Simulation summary

The P_S defect in rhombohedral RbDyS2 (space group R-3m, #166) was studied in HSE06 (remark: further charges may be stable; 4f levels left out), where its E(3+/+) - E_VBM equals 0.63 eV, its E_CBM - E(3+/+) equals 2.56 eV, its E(+/0) - E_VBM equals 1.05 eV, its E_CBM - E(+/0) equals 2.14 eV, its E(0/-) - E_VBM equals 1.31 eV and its E_CBM - E(0/-) equals 1.89 eV.
Within r2SCAN, the cubic HfNiIrAl (1 1 0) surface (space group F-43m, #216) (HfNiIrAl termination above HfNiIrAl) is found to have a surface energy σ of 1.93 J m⁻².